Computed values

K₂LiInAs₂ in Cmce; r²SCAN; ω_max(Γ) without LO-TO splitting 318 cm⁻¹; Raman scattering efficiency of the strongest peak in the 700–1400 cm⁻¹ range 0.0 10⁻⁹ per cm and steradian; Raman efficiency summed over all non-longitudinal modes between 700 and 1400 cm⁻¹ 0.0 10⁻⁹ per cm and steradian
CdC4O4 in I4/mcm; r²SCAN; ω_max(Γ) without LO-TO splitting 1814 cm⁻¹
ZnAl2Te4 in I-4; r2SCAN+rVV10; ω_max(Γ) without LO-TO splitting 330 cm⁻¹; phonon frequency ω of the strongest Raman-active mode with 120 < ω < 400 cm⁻¹ 133 cm⁻¹; Raman scattering efficiency of the strongest peak in the 120–400 cm⁻¹ range 234.1 10⁻⁹ per cm and steradian; integrated intensity of the strongest Raman peak between 120 and 400 cm⁻¹ relative to the whole spectrum 4 %; Raman efficiency summed over all non-longitudinal modes between 120 and 400 cm⁻¹ 538.9 10⁻⁹ per cm and steradian
ZnAl2Se4 in I-4; r2SCAN+rVV10; ω_max(Γ) without LO-TO splitting 382 cm⁻¹; phonon frequency ω of the strongest Raman-active mode with 120 < ω < 400 cm⁻¹ 143 cm⁻¹; Raman scattering efficiency of the strongest peak in the 120–400 cm⁻¹ range 1288.0 10⁻⁹ per cm and steradian; integrated intensity of the strongest Raman peak between 120 and 400 cm⁻¹ relative to the whole spectrum 68 %; Raman efficiency summed over all non-longitudinal modes between 120 and 400 cm⁻¹ 1591.9 10⁻⁹ per cm and steradian
double perovskite La₂MgZrO₆; r2SCAN+rVV10; ω_max(Γ) without LO-TO splitting 687 cm⁻¹; Raman scattering efficiency of the strongest peak in the 700–1400 cm⁻¹ range 0.0 10⁻⁹ per cm and steradian; Raman efficiency summed over all non-longitudinal modes between 700 and 1400 cm⁻¹ 0.0 10⁻⁹ per cm and steradian
Y2Ru3Ga9 in Cmcm; r²SCAN; ω_max(Γ) without LO-TO splitting 244 cm⁻¹; frequency of the lowest-lying optical mode 70 cm⁻¹; in-phase vibration frequency of Y and its periodic replicas 144.8 cm⁻¹
K₂LiBO₃ in C2; r²SCAN; ω_max(Γ) without LO-TO splitting 1283 cm⁻¹; phonon frequency ω of the strongest Raman-active mode with 700 < ω < 1400 cm⁻¹ 890 cm⁻¹; Raman scattering efficiency of the strongest peak in the 700–1400 cm⁻¹ range 14.5 10⁻⁹ per cm and steradian; integrated intensity of the strongest Raman peak between 700 and 1400 cm⁻¹ relative to the whole spectrum 38 %; Raman efficiency summed over all non-longitudinal modes between 700 and 1400 cm⁻¹ 18.0 10⁻⁹ per cm and steradian
ScHf₅N₃ in C2/m; r²SCAN; ω_max(Γ) without LO-TO splitting 566 cm⁻¹; frequency of the lowest-lying optical mode 47 cm⁻¹; in-phase vibration frequency of Sc and its periodic replicas 267 cm⁻¹
alpha-zinc metaphosphate; r²SCAN; ω_max(Γ) without LO-TO splitting 1263 cm⁻¹; fraction of the full-spectrum IR intensity in the strongest line between 770 and 1250 cm⁻¹ 23 %; integrated intensity of the strongest infrared band in the 770–1250 cm⁻¹ region 1510 km/mol per formula unit; ΣI_IR/V (770–1250 cm⁻¹) 28.56 km/mol per Å³; ν of the strongest IR band within 770–1250 cm⁻¹ 890 cm⁻¹
Ba₃Ti₃O₆(BO₃)₂ in P31m; r²SCAN; ω_max(Γ) without LO-TO splitting 1326 cm⁻¹; Raman scattering efficiency of the strongest peak in the 120–400 cm⁻¹ range 328.6 10⁻⁹ per cm and steradian; integrated intensity of the strongest Raman peak between 120 and 400 cm⁻¹ relative to the whole spectrum 11 %; Raman efficiency summed over all non-longitudinal modes between 120 and 400 cm⁻¹ 1997.0 10⁻⁹ per cm and steradian
gallium vanadate in I4̄; r²SCAN; ω_max(Γ) without LO-TO splitting 983 cm⁻¹; Raman scattering efficiency of the strongest peak in the 120–400 cm⁻¹ range 92.3 10⁻⁹ per cm and steradian; integrated intensity of the strongest Raman peak between 120 and 400 cm⁻¹ relative to the whole spectrum 28 %; Raman efficiency summed over all non-longitudinal modes between 120 and 400 cm⁻¹ 195.6 10⁻⁹ per cm and steradian
K₂Ni₃F₈ in C2/m; r2SCAN+U; ω_max(Γ) without LO-TO splitting 442 cm⁻¹; IR intensity ratio I_max/ΣI 20 %; band strength A of the most intense infrared absorption 440 km/mol per formula unit; ΣI_IR/V (all modes) 11.39 km/mol per Å³; strongest IR peak wavenumber 343 cm⁻¹